We ran r2SCAN on HfTiGe2O8 (I-4m2) and found that its calculated band gap is 3.22 eV. We ran r2SCAN on Mn₂NiZn (P4mm) and found that its calculated band gap is 0.00 eV. When BaNiFeF₇ (Cc) is calculated with HSE06, the calculated band gap is 3.61 eV. We ran HSE06 on KTlAl₂Cl₈ (R3̄) and found that its calculated band gap is 6.56 eV. We ran HSE06 on Ba₂SnTeSe₅ (Cmc2₁) and found that its calculated band gap is 0.00 eV. We ran HSE06 on ZnCoCl₄ (C222₁) and found that its calculated band gap is 4.49 eV. When K₂MnCr₂Te₆ (C2/m) is calculated with HSE06, the calculated band gap is 0.00 eV. When RhAsS (Pmn2₁) is calculated with HSE06, the calculated band gap is 0.82 eV. Experiment gives RhAsS (phase not stated) a band gap of 1.2 eV.